| formula | symmetry | system | functional | result |
|---|---|---|---|---|
| BrCs2F5KMo | I4mm | +1.5% (001) biaxial strain | HSE06 | lowest q = 0 optical phonon frequency ν_opt (minus sign if imaginary) 47.08 cm⁻¹ |
| AsAuBa2 | Fm-3m | - | r2SCAN | lowest q = 0 optical phonon frequency ν_opt (minus sign if imaginary) 56.80 cm⁻¹; isotropic average of the lattice thermal conductivity tensor at 300 K 1.025 W/mK; isotopically pure lattice thermal conductivity κ_pure at 300 K, averaged over x, y and z 1.026 W/mK |
| FrLi3S2 | P-3m1 | - | r2SCAN | lowest q = 0 optical phonon frequency ν_opt (minus sign if imaginary) -40.64 cm⁻¹; mean high-frequency relative permittivity 2.780; n_∞ (orientational average) 1.667; linear birefringence (e-ray index minus o-ray index) -0.047 |
| InLiSb | P-3m1 | - | PBEsol | lowest q = 0 optical phonon frequency ν_opt (minus sign if imaginary) 38.89 cm⁻¹ |
| Cs2IN3 | P4/mbm | - | SevenNet-l3i5 (machine-learned potential) | lowest q = 0 optical phonon frequency ν_opt (minus sign if imaginary) 33.61 cm⁻¹ |
| Mg2SeTe | R-3m | under 2 GPa | r2SCAN | lowest q = 0 optical phonon frequency ν_opt (minus sign if imaginary) 87.02 cm⁻¹ |
| HfNTa2 | P4/nmm | under 6 GPa | r2SCAN | lowest q = 0 optical phonon frequency ν_opt (minus sign if imaginary) 75.55 cm⁻¹ |
| OSe2Sr3 | P-3m1 | - | r2SCAN | lowest q = 0 optical phonon frequency ν_opt (minus sign if imaginary) 72.13 cm⁻¹ |
| AlN3Sc2 | I4/mmm | under 3 GPa | HSE06 | lowest q = 0 optical phonon frequency ν_opt (minus sign if imaginary) 101.5 cm⁻¹ |
| rock-salt CdO | - | (001)-plane biaxial strain: +2.4%, cell clamped out of plane | PET-OMat-S (machine-learned potential) | lowest q = 0 optical phonon frequency ν_opt (minus sign if imaginary) 170.1 cm⁻¹ |
| Pb3S5SeSn3 | Cm | -1.5% (100) biaxial strain | PBEsol | lowest q = 0 optical phonon frequency ν_opt (minus sign if imaginary) 46.04 cm⁻¹ |
| Cd3O4Zn | Pm | +5.4% [001]/[010] shear strain | PBEsol | lowest q = 0 optical phonon frequency ν_opt (minus sign if imaginary) 46.80 cm⁻¹ |
| PNO2F6 | C2/m | at 1 GPa | rVV10 | lowest q = 0 optical phonon frequency ν_opt (minus sign if imaginary) 42.44 cm⁻¹ |
| AlO6ScW | P-31c | - | r2SCAN+D3(BJ) | lowest q = 0 optical phonon frequency ν_opt (minus sign if imaginary) 112.2 cm⁻¹; mean high-frequency relative permittivity 4.721; n_∞ (orientational average) 2.173; linear birefringence (e-ray index minus o-ray index) -0.090 |
| CdInPdRu | F-43m | in the MgRuPdIn lattice | PET-OMat-S (machine-learned potential) | lowest q = 0 optical phonon frequency ν_opt (minus sign if imaginary) 150.2 cm⁻¹ |
| Ti3CoIr2Al6 | Cmmm | at 10 GPa | r2SCAN | lowest q = 0 optical phonon frequency ν_opt (minus sign if imaginary) 116.8 cm⁻¹ |
| CuSbSe | Pmn21 | - | PBEsol | lowest q = 0 optical phonon frequency ν_opt (minus sign if imaginary) 56.87 cm⁻¹; total EPC strength λ 0.568; conduction-electron mean free path at 300 K 5.875 nm |
| In2La3Zn | P4/mmm | (001)-plane biaxial strain: +2.25%, cell clamped out of plane | PET-MAD-S 1.6 (machine-learned potential) | lowest q = 0 optical phonon frequency ν_opt (minus sign if imaginary) 42.98 cm⁻¹ |
| ClF5Pb2 | I4mm | - | PBEsol | lowest q = 0 optical phonon frequency ν_opt (minus sign if imaginary) -41.13 cm⁻¹ |
| BiNY2 | P4/nmm | -2% (110) biaxial strain | PBEsol | lowest q = 0 optical phonon frequency ν_opt (minus sign if imaginary) 49.50 cm⁻¹ |
| Bi2Li2PbSr | P-3m1 | - | PBEsol | lowest q = 0 optical phonon frequency ν_opt (minus sign if imaginary) 46.91 cm⁻¹; reflectivity at 589 nm 64.96 %; n(589 nm) 3.785; k (589 nm) 4.507; n(193 nm) 0.848; k (193 nm) 1.862 |
| BaO3P | Fm-3m | - | HSE06 | lowest q = 0 optical phonon frequency ν_opt (minus sign if imaginary) -501.2 cm⁻¹ |
| As3GeMg2PPb | P1 | in the Mg2SnPbPAs3 lattice | r2SCAN | lowest q = 0 optical phonon frequency ν_opt (minus sign if imaginary) 67.84 cm⁻¹ |
| PbS2Zn | R-3m | - | PET-OMat-S (machine-learned potential) | lowest q = 0 optical phonon frequency ν_opt (minus sign if imaginary) -69.78 cm⁻¹ |
| Al3GaO6 | Pc | under uniaxial strain of +2% in the [010] direction, other dimensions fixed | PBEsol | lowest q = 0 optical phonon frequency ν_opt (minus sign if imaginary) 158.2 cm⁻¹; mean high-frequency relative permittivity 3.773; n_∞ (orientational average) 1.942 |
| AlCo2Si | Fm-3m | (110)-plane biaxial strain: +1.6%, cell clamped out of plane | vdW-DF2 | lowest q = 0 optical phonon frequency ν_opt (minus sign if imaginary) 185.0 cm⁻¹ |
| CdPb3S3Se | R3m | in the MgPb3S3Se lattice | PBEsol | lowest q = 0 optical phonon frequency ν_opt (minus sign if imaginary) 42.68 cm⁻¹ |
| In3Ru | P42/mnm | +2.4% [001]/[110] shear strain | PBEsol | lowest q = 0 optical phonon frequency ν_opt (minus sign if imaginary) 47.56 cm⁻¹ |
| PtS | P42/m | +0.75% biaxial strain in the (001) plane | r2SCAN | lowest q = 0 optical phonon frequency ν_opt (minus sign if imaginary) 78.32 cm⁻¹ |
| Ba2CaS4Sr | P2/m | - | PET-MAD-S 1.6+D3(BJ) (machine-learned potential) | lowest q = 0 optical phonon frequency ν_opt (minus sign if imaginary) 73.48 cm⁻¹; isotropic average of the lattice thermal conductivity tensor at 300 K 4.717 W/mK; isotopically pure lattice thermal conductivity κ_pure at 300 K, averaged over x, y and z 4.744 W/mK |
| CdSe4Zn3 | R3m | - | Stillinger-Weber (force field) | lowest q = 0 optical phonon frequency ν_opt (minus sign if imaginary) 47.70 cm⁻¹ |
| Ag2CdTe4V | I-42m | uniaxially strained by -1.5% along [001] | r2SCAN | lowest q = 0 optical phonon frequency ν_opt (minus sign if imaginary) 32.11 cm⁻¹ |